First-principles data

We ran BLYP on FeCoPdNi (Pmmm) (+1.5% uniaxial strain along [010]) and found that its electronic DOS in a window of about ±0.2 eV centered on the Fermi energy is 0.725 states/eV per atom, its degree of spin polarisation around E_F is -63.57 % and its largest on-site spin moment is 2.904 Bohr magnetons.
When Hf2Zr2NbN5 (I4/mmm) (+1% biaxial strain in the (110) plane) is calculated with DFT (PBE), the electronic DOS in a window of about ±0.2 eV centered on the Fermi energy is 0.315 states/eV per atom, the ΔE vs. the undeformed cell is 4.351 meV atom⁻¹ and the average in-plane stress (tensile positive) is 6.003 GPa.